Task: estimate the r²SCAN result for a Ga atom (bonded to 4 O; 3.86 Å from the defect) at an O vacancy holding one H (charge +1; as H on metal; the missing O was bonded to 3 Ga; nearest metals Ga at 1.8 Å, Ga at 2.0 Å, Ga at 2.3 Å, Ga at 3.1 Å and Ga at 3.2 Å) in Ga2O3 with an amorphous structure (remark: not checked against measurements; a learned potential made the glass; without the cell's charged background, about 0.2 eV higher per unit of positive charge; with the core hole its sign may differ).
Answer: initial-state Ga 1s binding-energy shift (relative to its element's mean in the defect-free film) 0.10 eV and initial-state Ga 1s binding-energy shift (relative to the same atom without the defect) -0.20 eV

Task: estimate the r²SCAN result for a Ga atom (neighbours O at 1.83, 1.84 and 1.85 Å; H at 1.52 Å; nearest metal Ga at 2.97 Å; 1.52 Å from the defect) at an O vacancy holding one H (charge -1; as H on metal; the missing O was bonded to 1 In, 2 Ga and 1 Zn; nearest metals Zn at 1.6 Å, In at 2.0 Å, Ga at 2.3 Å, In at 3.2 Å and Ga at 3.4 Å) in low-density a-InGaZnO4 (ρ = 5.24 g/cm³) (remark: not checked against measurements; a learned potential made the glass; it may ionize in a larger cell; metals trap two of the electrons, and in HSE06 such forms are almost never as stable as charge +1; without the cell's charged background, about 0.2 eV higher per unit of positive charge; with the core hole its sign may differ).
Answer: initial-state Ga 1s binding-energy shift (relative to its element's mean in the defect-free film) -0.26 eV and initial-state Ga 1s binding-energy shift (relative to the same atom without the defect) -0.35 eV